Computed values

Compound, System, Theory, 298 K reaction enthalpy [eV]
reaction 1/2 [Cu(Me-amd)]2(g) → Cu(s) + 1/2 HMe-amd(g) + 1/2 CH3NC(CH3)NCH2(g), "HMe-amd: N,N'-dimethylacetamidine, Me-amd: N,N'-dimethylacetamidinate", CCSD(T) with measured sublimation enthalpies, 0.49